Within r2SCAN, the (11-20) face of ordered GeHf0.5Ti0.5O3 (R3m) (11.2 Å film) is found to have a surface energy of 0.72 J/m².

The (110) face of In5S7 (C2/m) (3.6 Å film) was studied in r2SCAN, where its surface energy equals 0.36 J/m².

The (010) face of Sc5SbSe4 (Immm) (9.7 Å film) was studied in r2SCAN+SOC (remark: doubtful: it includes the strain energy of another functional's geometry), where its surface energy equals 0.93 J/m².

The (10-11) surface of Sr4HgPb2 (R-3m) (9.6 Å film) was studied in HSE12 (remark: doubtful: it includes the strain energy of another functional's geometry), where its surface energy equals 0.76 J/m².

Within r2SCAN, the (0001) surface of Co3Pd (P63/mmc) (8.2 Å film) is found to have a surface energy of 2.03 J/m².

The (100) surface of Rb2N3I (P4/mbm) (15.5 Å film) was studied in MS1 (remark: doubtful: it includes the strain energy of another functional's geometry), where its surface energy equals 0.15 J/m².

The (010) surface of Nb2W2Mo (Fmm2) (9.0 Å film) was studied in HSE06 (remark: doubtful: it includes the strain energy of another functional's geometry), where its surface energy equals 3.06 J/m².

The (010) face of Ni3AgSn2Bi (Cm) (10.4 Å film) was studied in r2SCAN, where its surface energy equals 0.94 J/m².

Within LDA, the (100) face of CaCu2Al2 (P4/nmm) (4.1 Å film) (remark: doubtful: it includes the strain energy of another functional's geometry) is found to have a surface energy of 1.23 J/m².

Within MACE-MPA-0 (machine-learned potential), the (11-20) face of Ir3Ni (P-6m2) (5.4 Å film) is found to have a surface energy of 2.70 J/m².

The (10-10) face of ScTiIr (P-62m) (15.0 Å film) was studied in r2SCAN, where its surface energy equals 2.10 J/m².

Within PBEsol, the (110) face of rutile VO2 (6.4 Å film) is found to have a surface energy of 0.36 J/m².

Within HSE06, the (001) face of BaWN3 (C2/m) (12.4 Å film) is found to have a surface energy of 1.00 J/m².

The (10-10) face of KCoCl3 (P63/mmc) (17.7 Å film) was studied in HSE06 (remark: doubtful: the reference from which the result counts may be unsound), where its surface energy equals 0.01 J/m².

Within PBEsol, the (110) surface of Y5PtTe4 (I4/mmm) (6.0 Å film) is found to have a surface energy of 0.52 J/m².

Experiment gives Al (Fm-3m) a mean surface energy of 1.14 J/m² (at 23-32% of melting temperature, possibly oxidized surface, void annealing). The (110) face of Al (I4/mmm) (4.0 Å film) was studied in PBEsol, where its surface energy equals 1.16 J/m².